First-principles data

compound; space group; system; method; remark; result
intermetallic Sr6AgIn; C2/m; neutral Sr vacancy (13-fold site), calculated in a cell of 32 atoms; optB88-vdW; -; density of states within about 0.4 eV of the Fermi level 1.002 states/eV per atom
intermetallic CoAg3Cu4; R3m; -; DFT-r2SCAN; -; "density of states within about 0.4 eV of the Fermi level 0.388 states/eV per atom; spin polarisation near the Fermi level -30.08 %; largest spin moment on one atom 2.051 μB"
titanium hafnium niobium carbide (Ti2HfNb2C5); R3m; W at the Nb position (site 2 of 2), 1 in every 8 substituted; r2SCAN+SOC; -; density of states within about 0.4 eV of the Fermi level 0.265 states/eV per atom
calcium vanadium boride (CaVB4); P6/mmm; Nb at the vanadium position, 1 in every 4 substituted; optB88-vdW; -; density of states within about 0.4 eV of the Fermi level 0.330 states/eV per atom
Ca5Sb3; P63/mcm; Bi substituting for Sb, 1 in 12; DFT-HSE06; -; density of states within about 0.4 eV of the Fermi level 0.216 states/eV per atom
ordered Mg0.25Zn0.75Rh; R-3m; neutral Rh-on-Mg antisite, calculated in a cell of 32 atoms; DFT-r2SCAN; -; density of states within about 0.4 eV of the Fermi level 0.743 states/eV per atom
tantalum niobium oxide (Ta2NbO6); P42/mnm; -; MS-B86bl; -; density of states within about 0.4 eV of the Fermi level 0.285 states/eV per atom
europium lanthanum iodide (EuLaI4); C2/c; Hf at the Eu position, 1 in every 4 substituted; DFT-PBEsol; doubtful; density of states within about 0.4 eV of the Fermi level 0.527 states/eV per atom
Ta15Ru; Pm-3m; neutral Ru-on-Ta antisite (site 4 of 4), 32-atom cell; TM; -; density of states within about 0.4 eV of the Fermi level 1.092 states/eV per atom
Ca8As5Se; I-4; -; DFT-HSE06; -; density of states within about 0.4 eV of the Fermi level 0.422 states/eV per atom
intermetallic Sc2Ni3Sn2; Cm; -; DFT-r2SCAN; -; density of states within about 0.4 eV of the Fermi level 0.643 states/eV per atom
hafnium palladium silicide (HfPdSi); P31m; neutral Pd-on-Si antisite (next to 3 Hf and 6 Pd), calculated in a cell of 27 atoms; DFT-HSE06; doubtful: the average over energy may be far from the value at the Fermi level itself, and can even change the other way; density of states within about 0.4 eV of the Fermi level 0.293 states/eV per atom
intermetallic TaW2Sn; Ama2; -; vdW-DF-cx; -; density of states within about 0.4 eV of the Fermi level 0.442 states/eV per atom
Sr4PdAu7Sn2Ge6; I-42m; -; SG4; -; density of states within about 0.4 eV of the Fermi level 0.431 states/eV per atom
PtPdV6SiGe3; Pm; -; MS-PBEl; -; density of states within about 0.4 eV of the Fermi level 0.679 states/eV per atom
CaF2-type NiSi2; -; -; TM; -; density of states within about 0.4 eV of the Fermi level 0.288 states/eV per atom